Computed values

crystal  space group  system  method  theoretical minimum direct band gap [eV]
Bi₂Sr₂Se₅  P3̄m1  -  HSE06 hybrid DFT  1.195
TiSnPb₂O₆  R3m  +2% biaxial strain in the (0001) plane  HSE06 hybrid DFT  3.869